First-principles data

r2SCAN predicts that PbHgSe₂ (No. 62) has a mass density of 8.163 g/cm^3, a ⟨d_NN⟩ of 2.681 angstrom, a lattice parameter a of 7.753 angstrom, a b-axis lattice constant of 4.181 angstrom, a c-axis lattice parameter of 14.20 angstrom and a shortest Pb nearest-neighbor distance of 2.948 angstrom.
rMS-RPBEl predicts that ordered Co₃Al₀.₅Ga₀.₅ (No. 123) (-0.75% equibiaxial strain in (110)) has a calculated VBM–CBM gap of 0.00 eV.
rVV10 gives MnPd (No. 123) (under 12 GPa pressure) (remark: not the ground state; doubtful: the average over energy may be far from the value at the Fermi level itself, and can even change the other way) a density of states within about 0.2 eV of the Fermi energy of 0.579 states/eV per atom.
vdW-DF2 gives TiCo7 (P-6m2) (remark: doubtful) a magnetic moment of 1.06 Bohr magnetons per atom.
LDA gives chalcopyrite CdGeP₂ (+1.6% equibiaxial strain in (110)) a median energy of optical excitations of 3.280 eV.
PBEsol gives K₂NbVS₄ (No. 187) a Voigt–Reuss–Hill shear modulus of 50.22 GPa, a modulus of elasticity (Hill average) of 123.7 GPa, a C11 of 143.2 GPa, a C12 of 48.91 GPa and a C13 of 33.74 GPa.
rev-vdW-DF2 gives SnHf₂S₂Se₄ (No. 156) a ΔE_f of -1.10 eV atom⁻¹.
HSE06 gives Ba₅AuZn₄ (No. 123) ([100] axis strained uniaxially by -0.75%) an average volume per atom of 34.4 A^3/atom.